Task: estimate the r²SCAN ΔSCF result for an O atom (of a hydroxyl; neighbours Ga at 2.10 Å (which has 6 O), In at 2.29 Å (6 O), Zn at 2.32 Å (5 O); H at 0.989 Å; 0.99 Å from the defect) at interstitial H (charge +1; as a hydroxyl; nearest metals Ga at 2.5 Å, Zn at 2.6 Å, Zn at 2.8 Å, In at 2.9 Å and In at 2.9 Å) in amorphous multicomponent oxide with In, Ga and Zn cations in a mole ratio of 2:3:1 (remark: a learned potential made the glass; without the cell's charged background, about 0.2 eV higher per unit of positive charge).
Answer: O 1s binding energy relative to the average for oxygen in the defect-free film 0.89 eV

Q: What does DFT (r2SCAN) give for an O atom (bonded to 4 In; 3.96 Å from the defect) at interstitial H (charge +1; as a hydroxyl; nearest metals Ga at 2.5 Å, In at 2.6 Å, In at 2.9 Å, In at 3.0 Å and In at 3.1 Å) in amorphous ternary oxide containing indium and gallium in a mole ratio of 3 to 1 (remark: not checked against measurements; a learned potential made the glass; without the cell's charged background, about 0.2 eV higher per unit of positive charge; with the core hole its sign may differ)?
A: The initial-state chemical shift of the O 1s binding energy from its mean in the defect-free film is -0.03 eV and the initial-state O 1s core-level shift (CLS) from the same atom's binding energy in the pristine structure is 0.05 eV.

Q: What does DFT (r2SCAN) give for ZrC (zirconium(IV) carbide) in Fm-3m (stretched along [111], otherwise unconstrained)?
A: The energy relative to the unstrained structure at 15% tensile strain is 337.3 meV atom⁻¹.

Q: What does r²SCAN ΔSCF on HSE06 geometries give for a Zn atom (bonded to 4 O at 1.90 to 2.12 Å; 4.0 Å from the defect's centre; 2.1 Å into the amorphous In3GaZn2O8 from the interface) at an O vacancy with added 2 H (charge +4; 0.7 Å into the amorphous HfO2 from the interface) in a stack of amorphous HfO2 on amorphous In3GaZn2O8 (remark: atoms' shifts narrowly missed their lab check; one small model of the interface; includes a wider rearrangement of the stack; the passivant doesn't stay bonded at the defect)?
A: The ΔEB(Zn 2p) referenced to the average line position inside the a-In3GaZn2O8 layer without the defect is 0.56 eV.